crystal & system & functional & remark & result \\
\hline
bare TiN(100) & reaction [C4H9S]* + GaCl3 → Cl* + [C4H9S]GaCl2 at a full inhibitor layer of butanethiol (bound by BuSH → C4H9S* + ½ H2; 5.6 per nm²), less one molecule per cell,, 1.78 nm² cell, gas at 10 Pa & transition-state theory on optB88-vdW//r2SCAN+rVV10 & not checked against measurements; from a constrained structure, not a true saddle; in the adsorbed product the ligand only bridges to the surface; the reference layer relaxed to a lower form; the top may be a constrained point on the way into the layer; with estimated vibrations & log10 of the back-reaction rate constant in s⁻¹ at 250 °C 1.4 \\
α-cristobalite SiO2(101) with 4.9 Si-H per nm² & reaction Mo(PhEt)2 → Mo(PhEt)* + PhEt (Mo(PhEt)2 = bis(ethylbenzene)molybdenum), 1.63 nm² cell, gas at 10 Pa & transition-state theory on r2SCAN+rVV10 & this method missed its lab check on sticking probabilities; a lower path may exist; from a constrained structure, not a true saddle; with estimated vibrations & activation energy for reaction out of the adsorbed state from the Arrhenius equation at 250 °C 2.50 eV; log10 of the attempt frequency for reaction from the adsorbed state in s⁻¹ at 250 °C 13.9; lg(k/s⁻¹) for the reaction starting from the adsorbed state, 250 °C -10.3; log10 of the reaction probability at 250 °C -23.7 \\
bare W(110) & H2 adsorbed on a full inhibitor layer of methanethiol (bound by MeSH → CH3S* + ½ H2; 8.1 per nm²), 1.48 nm² cell, gas at 10 Pa & transition-state theory on r2SCAN+rVV10 & this method missed its lab check on layers' densities and losses & log₁₀ of the equilibrium fractional surface coverage of the undissociated molecule at 250 °C, reactions excluded -8.0 \\
a-HfO₂ (6.7 OH nm⁻²) bearing Mo(cht)(CO)₂* from Mo(cht)(CO)₃ → Mo(cht)(CO)₂* + CO & reaction Mo(cht)(CO)2* + H2 → Mo(cht)(CO)2(H2) (which leaves the surface), in-plane cell area 1.19 nm² & r2SCAN+rVV10 & not checked against measurements; one patch of a glass that a learned potential made; the precursor's own reaction is doubtful; the reference surface relaxed to a lower form; the surface rearranged as it relaxed & energy of the adsorbed products relative to the separated reactants 0.22 eV; overall reaction energy, separated reactants to separated products 1.26 eV; product desorption energy 1.04 eV \\
bare Ru(0001) & reaction Ru(tmm)(CO)3 → Ru(tmm)(CO)3* (between the inhibitors; Ru(tmm)(CO)3 = tricarbonyl(trimethylenemethane)ruthenium) at a full inhibitor layer of (tert-butyl)(dimethylamino)dimethylsilane (bound by SiMe2(tBu)(NMe2) → SiC8H20N* + ½ H2; 1.9 per nm²), 1.57 nm² cell & optB88-vdW//r2SCAN+rVV10 & not checked against measurements; the inhibitors move aside, over an unknown barrier & energy of the adsorbed products relative to the separated reactants -1.29 eV \\
Cu (111), bare & reaction C4H9S* → C4H9* + S* at a full inhibitor layer of butanethiol (bound by BuSH → C4H9S* + ½ H2; 6.1 per nm²), in-plane cell area 1.48 nm² & transition-state theory on optB88-vdW//r2SCAN+rVV10 & r2SCAN+rVV10 missed its lab check on layers' densities and losses; the product can fall back, so it assumes a further step that takes 1 s; the products may lie far above their lowest places; with estimated vibrations & log10 of the net turnover frequency in s⁻¹ at 150 °C, neglecting competing reactions -14.4 \\